{"compound": "Ag at the Σ9 (221)[1-10] symmetric tilt grain boundary in fcc Rh", "system": "one solute atom per 0.87 nm²", "method": "DFT-r2SCAN", "remark": "not checked against measurements; the host has moments that may be an artifact", "energy change on moving the solute from a substitutional site in bulk Rh to the free-surface site where cleavage leaves it [eV]": -1.04}